First-principles data

r2SCAN+rVV10 predicts that C₃₂H₃₂N₂ (No. 2) has a Vzz(N) of -11.4 ×10²¹ V/m², an EFG asymmetry parameter η at the N site of 0.05, a magnitude of the N quadrupole coupling constant of 5.63 MHz and a highest N NQR frequency of 4.30 MHz. r2SCAN predicts that Sc₃Ni₂PdGa₃ (No. 189) has a Vzz(Sc) of 1.31 ×10²¹ V/m², an EFG asymmetry parameter η at the Sc site of 0.42, a magnitude of the Sc quadrupole coupling constant of 6.99 MHz, a highest Sc NQR frequency of 1.47 MHz, a Vzz(Ni) of 7.98 ×10²¹ V/m² and an EFG asymmetry parameter η at the Ni site of 0.00. r2SCAN gives PbBAsO₅ (No. 144) a Vzz(As) of 12.2 ×10²¹ V/m², an EFG asymmetry parameter η at the As site of 0.89, a magnitude of the As quadrupole coupling constant of 91.5 MHz and a highest As NQR frequency of 51.5 MHz. r2SCAN predicts that AgAu₄Ge (No. 38) has a Vzz(Ag) of 2.78 ×10²¹ V/m², an EFG asymmetry parameter η at the Ag site of 0.45, a Vzz(Ge) of -1.55 ×10²¹ V/m², an EFG asymmetry parameter η at the Ge site of 0.74, a magnitude of the Ge quadrupole coupling constant of 7.35 MHz and a highest Ge NQR frequency of 1.17 MHz. r2SCAN+rVV10 predicts that C7H4N4O3Zn (P21/c) has a Vzz(Zn) of 5.95 ×10²¹ V/m², an EFG asymmetry parameter η at the Zn site of 0.76, a magnitude of the Zn quadrupole coupling constant of 17.5 MHz and a highest Zn NQR frequency of 4.82 MHz. r2SCAN predicts that CaLaIn₂ (No. 139) has a Vzz(Ca) of -0.04 ×10²¹ V/m², an EFG asymmetry parameter η at the Ca site of 0.00, a magnitude of the Ca quadrupole coupling constant of 0.041 MHz, a highest Ca NQR frequency of 0.009 MHz, a Vzz(La) of -4.12 ×10²¹ V/m² and an EFG asymmetry parameter η at the La site of 0.00. r2SCAN predicts that YSc5Rh6 (Cmmm) has a Vzz(Y) of 0.31 ×10²¹ V/m² and an EFG asymmetry parameter η at the Y site of 0.30. r2SCAN predicts that VGeSi (No. 153) has a Vzz(V) of -1.84 ×10²¹ V/m², an EFG asymmetry parameter η at the V site of 0.32, a magnitude of the V quadrupole coupling constant of 2.31 MHz, a highest V NQR frequency of 0.490 MHz, a Vzz(Ge) of -5.71 ×10²¹ V/m² and an EFG asymmetry parameter η at the Ge site of 0.32. r2SCAN+rVV10 gives Sb4O5Cl2 (P21/c) a Vzz(Cl) of 4.65 ×10²¹ V/m², an EFG asymmetry parameter η at the Cl site of 0.68, a magnitude of the Cl quadrupole coupling constant of 9.18 MHz and a highest Cl NQR frequency of 4.93 MHz. r2SCAN predicts that La₂YRhAl₃Si₂ (No. 38) has a Vzz(Rh) of -2.80 ×10²¹ V/m², an EFG asymmetry parameter η at the Rh site of 0.19, a Vzz(Si) of -4.23 ×10²¹ V/m² and an EFG asymmetry parameter η at the Si site of 0.35. r2SCAN+rVV10 predicts that Rb₂Na₂ZrTe₄ (No. 21) has a Vzz(Rb) of 2.29 ×10²¹ V/m², an EFG asymmetry parameter η at the Rb site of 0.71, a magnitude of the Rb quadrupole coupling constant of 7.38 MHz, a highest Rb NQR frequency of 3.98 MHz, a Vzz(Zr) of -2.19 ×10²¹ V/m² and an EFG asymmetry parameter η at the Zr site of 0.17. r2SCAN gives Ca₂InSi₂ (No. 65) a Vzz(Ca) of -1.14 ×10²¹ V/m², an EFG asymmetry parameter η at the Ca site of 0.55, a magnitude of the Ca quadrupole coupling constant of 1.12 MHz, a highest Ca NQR frequency of 0.234 MHz, a Vzz(In) of -4.83 ×10²¹ V/m² and an EFG asymmetry parameter η at the In site of 0.51. r2SCAN+rVV10 predicts that Sr₃CaRh (No. 20) has a Vzz(Ca) of -3.34 ×10²¹ V/m², an EFG asymmetry parameter η at the Ca site of 0.18, a magnitude of the Ca quadrupole coupling constant of 3.30 MHz, a highest Ca NQR frequency of 0.705 MHz, a Vzz(Rh) of 2.43 ×10²¹ V/m² and an EFG asymmetry parameter η at the Rh site of 0.12. r2SCAN predicts that Nb₂CS MAX phase has a Vzz(S) of 3.37 ×10²¹ V/m², an EFG asymmetry parameter η at the S site of 0.00, a magnitude of the S quadrupole coupling constant of 5.66 MHz and a highest S NQR frequency of 2.83 MHz. r2SCAN+rVV10 predicts that Ba2Rh (P63mc) has a Vzz(Rh) of -3.26 ×10²¹ V/m² and an EFG asymmetry parameter η at the Rh site of 0.00. r2SCAN+rVV10 gives BaAuSb (P63/mmc) a Vzz(Ba) of -1.19 ×10²¹ V/m², an EFG asymmetry parameter η at the Ba site of 0.00, a magnitude of the Ba quadrupole coupling constant of 6.79 MHz, a highest Ba NQR frequency of 3.39 MHz, a Vzz(Sb) of -26.1 ×10²¹ V/m² and an EFG asymmetry parameter η at the Sb site of 0.00.